Task: estimate the SCAN result for FeB-type titanium monosilicide in Pnma, no. 62.
Answer: density of states within about 0.4 eV of the Fermi energy 0.358 states/eV per atom

Task: estimate the PBE+D3(BJ) result for simple cubic antimony (initial space group: Pm-3m) (remark: doubtful).
Answer: density of states within about 0.4 eV of the Fermi energy 0.478 states/eV per atom and total-energy difference E − E_R-3m -0.02 meV atom⁻¹